Computed values

## Na3ZnO(PO4) (P21)
DFT (r2SCAN) results
mean atomic volume: 13.2 Å^3/atom